crystal; symmetry; theory; computed energy gap [eV]
AuPtTaMg; No. 119; LDA; 0.0
GeSi4C; P3m1; rev-vdW-DF2; 0.0